Calculated properties

The (11-20) surface of La2SbSe [R-3m] (8.9 Å film) was studied in SevenNet-0 (machine-learned potential), where its surface energy equals 0.74 J/m2.

Within r2SCAN, a neutral O vacancy (site 8 of 12) in CdGa₅Al₅O₁₆ [No. 8] (relative to the pure elements, supercell of 27 atoms) is found to have an E_f of 5.47 eV.

A Cl atom occupying a B lattice site (9-fold site) in Nb₃B₄ [No. 12] (substitution level 1/20) was studied in HSE06, where its energy of substitution equals 5.83 eV.

Within r2SCAN, a neutral W vacancy in Ta₄Nb₃W [No. 123] (cell size N_atoms = 32) is found to have a DOS within ~0.4 eV of EF of 1.209 states/eV per atom.

Within r2SCAN, IrRuCo₂Ni₄Al₈ [No. 42] is found to have a calculated bandgap energy of 0.00 eV.

Within SCAN+rVV10, a neutral K vacancy in K₂HfPoO₆ [No. 225] (relative to the pure elements, supercell of 30 atoms) (remark: doubtful: it includes the strain energy of another functional's geometry) is found to have an E_f of 5.41 eV.

The (100) surface of PdFeOTe [P4/nmm] (5.8 Å film) was studied in rMS-RPBEl, where its magnetization M equals 0.81 μB per atom.

A neutral Ge vacancy in WGeAs [No. 12] (relative to the pure elements, supercell of 36 atoms) was studied in LDA (remark: doubtful: it includes the strain energy of another functional's geometry), where its E_f equals 3.57 eV.

Within LDA, Cr4AgZnSe8 [I-4m2] is found to have a DOS within ~0.4 eV of EF of 0.339 states/eV per atom, a spin polarization near the Fermi level of 71.15 % and a maximum local spin moment of 3.240 μB.

Within PBEsol, a (110)-oriented surface of Co₃Zn [No. 123] (3.6 Å thick) is found to have a magnetization M of 1.22 μB per atom.

A Sn atom occupying an In lattice site (site 1 of 2) in In₂Al₄P₅As [No. 156] (doped with 25% tin) was studied in PBEsol (remark: doubtful), where its total spin moment per cell equals 0.222 μB and its maximum local spin moment equals 0.028 μB.

Within PBE0, a N atom occupying an O lattice site (site 5 of 7) in SrV₂P₄O₁₄ [No. 2] (substitution level 1/28) is found to have a calculated energy separation between the highest filled and lowest empty states of 3.950 eV, a total spin moment per cell of 7 μB and a maximum local spin moment of 1.649 μB.

Within PBEsol, a (10-10)-oriented surface of Sc₃Ga₄Ge₂ [No. 189] (5.9 Å thick) is found to have a surface energy of 1.09 J/m2.

Within HSE06, La₅RuTe₄ [No. 87] is found to have a calculated bandgap energy of 0.00 eV.

A (110)-oriented surface of ordered Zr₀.₈Ti₀.₂N [No. 87] (15.1 Å thick) was studied in r²SCAN+SOC, where its electron work function equals 2.24 eV.

Within r2SCAN, Ga₂Al₂BN₅ [No. 44] is found to have a heat of formation of -0.96 eV per atom.